Calculated properties

Formula; Space group; System; experimental value; Theory; Remark; Result
germania; Pnma; -; GeO2 (phase not stated): density 4.25 g/cm³; r2SCAN; -; "density 5.721 g cm⁻³; ⟨d_NN⟩ 1.879 Å; unit cell dimension a 9.204 Å; b 2.874 Å; cell parameter along the c axis 4.592 Å; mean bond length between the Ge site and its 7 nearest neighbours 2.040 Å"
Sn2As2Se5; P-3m1; +3% shear strain between [1-100] and [0001]; -; mTASK; -; calculated band gap 0.49 eV
Bi2O2Te; I4/mmm; -; -; MN12-SX; -; calculated band gap 0.54 eV
Sn3Zn4SiP8; C2; +1.2% biaxial strain in the (001) plane; -; PBEsol; doubtful; m_e* 0.25 m0
Zr4S2Se5Te; P3m1; -1% biaxial strain in the (0001) plane; -; rev-vdW-DF2; -; calculated band gap 0.00 eV
CuCo3W2; R-3m; -; -; HSE06; -; lowest zone-center optical phonon frequency (negative if imaginary) 116.5 cm-1
TiP2O6F2; P-3; at 0.5 GPa; -; CAM-B3LYP; -; calculated band gap 7.83 eV
C6H12As2O8; P-1; -; -; HSE06+D3; -; volume 11.1 Å3/atom